Simulation summary

According to HSE06+BSE, Na2ScBO4 [I-4] has an E_b^exc of the direct-exciton ground state of 0.993 eV, a first bright exciton energy E_X of 5.044 eV and an index of refraction at 589 nm (excitons included) of 1.826.

At the r2SCAN+rVV10 level, ScTiMn4 [F-43m] (remark: doubtful) shows a volume of 16.4 Å3/atom.

According to SevenNet-0 (machine-learned potential), HfPdGa2 [P4/mmm] has a volume of 16.8 Å3/atom.

According to MS1, BaCaMg [I4mm] ((110) plane strained biaxially by -1%) has a DOS near E_F (about ±0.2 eV) of 1.068 states/eV per atom, a mean Fermi velocity ⟨v_F⟩ of 3.355 10⁵ m/s, a ΔE vs. the undeformed cell of 1.208 meV/atom and an avg. in-plane stress (+ = tension) of -0.392 GPa.

At the PBEsol level, YNiAs [P63mc] (lattice fixed to that of YPdAs) shows a lowest optical phonon frequency at Γ (imaginary shown as negative) of 76.82 cm^-1.

According to evGW0@r2SCAN, thortveitite-type scandium disilicate has a calculated band gap of 8.04 eV.

At the BLYP+D3(BJ) level, ordered In0.4Al0.6As [Imm2] (remark: doubtful: it includes the strain energy of another functional's geometry) shows a heat of formation of -0.47 eV per atom.

According to HSE06, Nb2Al [P63/mmc] has a DOS near E_F (about ±0.2 eV) of 0.539 states/eV per atom.

At the mBEEF level, α-Sr2VO4 [I4/mmm] ((100) plane strained biaxially by +2.4%) shows a magnetic moment of 0.14 μB/atom.

At the r2SCAN level, Na2YbCl4 [I4/mmm] (remark: doubtful: the gap is so narrow that the bands may be crossed or inverted) shows a calculated smallest direct gap of 0.056 eV.

At the r2SCAN level, Zn4S2SeTe [P-4m2] shows a calculated smallest direct gap of 1.589 eV.

According to r2SCAN, La2W4Pb3SiC2 [I4mm] has a crystallographic density D_x of 11.88 g/cm^3, an average nearest-neighbor distance of 2.457 Å, an a-axis length of 6.093 Å, a c-axis lattice parameter of 12.71 Å and an average distance between Pb and its 5 nearest neighbours of 2.852 Å.

At the PET-OMAD-S (machine-learned potential) level, Ga6Sb3Se2S [C2/m] shows a Hill-averaged shear modulus G_H of 18.00 GPa, a Young's modulus (Voigt–Reuss–Hill average) of 49.34 GPa, an ω_max(Γ) of the simulation cell of 165.0 cm^-1, a Poisson's ratio (Hill) of 0.370, a v_L (polycrystal) of 3.705 km s⁻¹ and an isotropic aggregate V_S of 1.682 km s⁻¹.

According to HSE06+D3, GaBr2I [P-1] has an a-axis length of 7.072 Å, a b-axis lattice constant of 7.316 Å, a c-axis lattice parameter of 7.769 Å, a crystallographic density D_x of 3.823 g/cm^3, an average nearest-neighbor distance of 2.371 Å and a shortest Ga–X distance (X in the first shell) of 2.276 Å.

According to BEEF-vdW, Ti3Cu [Pm-3n] (remark: without LO-TO splitting) has a highest Γ-point phonon frequency of 300 cm^-1.

At the PBEsol level, Tl2SnTe [I-42d] (remark: without LO-TO splitting) shows a highest Γ-point phonon frequency of 156 cm^-1.

According to GAM, KAlS2 [P-4m2] has a static dielectric constant ε_0 of 6.9.

According to optPBE-vdW, SrMgAuSi2 [F222] has a calculated band gap of 0.00 eV.

At the optPBE-vdW level, LuOsSi3 [I4mm] shows a lowest optical phonon frequency at Γ (imaginary shown as negative) of 84.55 cm^-1.

At the HSE06 level, CaPdF5 [C2/c] shows a heat of formation of -2.50 eV per atom.

According to LDA, CaNi4O8 [R-3m] has a DOS near E_F (about ±0.4 eV) of 0.557 states/eV per atom, a near-E_F spin polarization of 23.65 % and a maximum local spin moment of 1.317 μ_B.

According to r2SCAN, Cs2SrCaAs2 [P-4m2] has an a-axis length of 5.333 Å, a c-axis lattice parameter of 8.300 Å, a crystallographic density D_x of 3.822 g/cm^3, an average nearest-neighbor distance of 3.266 Å and a mean nearest-neighbor distance d_NN(Cs) of 3.681 Å.

According to LDA, MgZn4SeTe4 [Imm2] (-1.2% [001] uniaxial strain) has a calculated smallest direct gap of 1.325 eV.

According to HSE06, Ba3Pb3Sr2Ta4O18 [P-6] has a crystallographic density D_x of 7.539 g/cm^3, an average nearest-neighbor distance of 2.118 Å, an a-axis length of 5.998 Å, a c-axis lattice parameter of 15.70 Å, an average distance between Ba and its 6 nearest neighbours of 2.761 Å and an average distance between Pb and its 6 nearest neighbours of 2.670 Å.